First-principles data

formula	symmetry	system	functional	remark	result	measured
Cd3SSeTe	Imm2, #44	(100) slab, t_film = 8.9 Å	r2SCAN	doubtful: it includes the strain energy of another functional's geometry	surface energy γ 0.32 J/m2	-
BiSbSeTe2	C2/m, #12	two-dimensional crystal, 1 ML	PBE+D3	doubtful: it includes the strain energy of another functional's geometry	formation energy -0.18 eV/atom	-
Ga2AsSb	P3m1	(11-20) surface, 10.6 Å film	r2SCAN	-	calculated direct band gap 1.095 eV	bulk GaAs0.5Sb0.5 (alloy, F-43m): band gap = 0.81 eV
HfGeO4	C2/c, #15	neutral Ge_Hf, supercell of 24 atoms	PBEsol	doubtful: it relaxed to a cell whose proportions differ from the given one's by over 8%	calculated widest DOS gap near the Fermi level EF 1.965 eV; calculated gap between the highest occupied and lowest unoccupied levels 1.965 eV	-
InN	-	(11-20) slab, t_film = 7.1 Å	PBEsol	-	surface energy γ 1.42 J/m2	-
HfTi2	C2/m, #12	(100) slab, t_film = 5.3 Å	PBE	-	density of states N(E) averaged over approximately EF ± 0.2 eV 1.450 states/eV per atom	-
ordered Ga0.5Al0.5As	Pmc21, #26	(010) slab, t_film = 20.8 Å	PBE	-	valence band maximum below the vacuum level 5.01 eV	-
ordered MgSe0.4Te0.6	C2/m, #12	(100) slab, t_film = 18.3 Å	r2SCAN	-	E_vac − E_CBM 3.68 eV	-
Zn5SSe2Te2	R3m	-	SevenNet-0+D3(BJ) (machine-learned potential)	-	lowest ω_opt(Γ) (< 0 if imaginary) 30.18 cm⁻¹	-
InGaSSe	Cm, #8	-	r²SCAN+D3(BJ)	-	cell parameter a 16.45 Å; unit cell dimension b 3.790 Å; cell length c 12.00 Å; density ρ 4.815 g/cc; nearest-neighbor distance averaged over all atoms 2.444 Å; ∠(a, c) of the conventional cell 125.2 °	-
ZrMoSe4	Cm, #8	two-dimensional crystal, N = 2 layers	PBE+D3(BJ)	-	work function φ 5.63 eV	-
CdZn2S2Se	I-4m2, #119	(100) slab, t_film = 7.9 Å	HSE06@PBE	-	calculated band gap Eg 2.81 eV	-
Nb2W3	I4/mmm, #139	-	r2SCAN	-	cell parameter a 3.207 Å; cell length c 16.17 Å	-
CoPtSi4	P4/mmm, #123	Zn_Co, site fraction 1/4	LDA	-	density of states N(E) averaged over approximately EF ± 0.4 eV 0.261 states/eV per atom	-
Tl2VCS	P-6m2, #187	(11-20) slab, t_film = 3.5 Å	LDA	-	calculated band gap Eg 0.22 eV	-
Ti2ZrCN2	I4/mmm, #139	Fe_Ti, site fraction 1/10	r2SCAN	doubtful: it includes the strain energy of another functional's geometry	substitutional energy 3.48 eV	-